Calculated properties

H at an interstitial site near the interface between (001)-oriented bixbyite In2O3 and an amorphous Al2O3 overlayer, 0.6 Å from interface 2 in a-Al2O3, bonded to 1 O for q = +1 and to 2 Al for q = -1
functional: hybrid DFT (HSE06)
remark: one site in one model; one charge is only metastable; this method missed its lab check
+1/0 transition level above the VBM of bixbyite In2O3: 5.87 eV
transition level below conduction band of bixbyite In2O3 (+1/0): -3.27 eV
thermodynamic charge-state transition energy (+1/0) measured from the valence band top of amorphous Al2O3: 5.43 eV
conduction band minimum of amorphous Al2O3 minus the (+1/0) charge transition level: 0.01 eV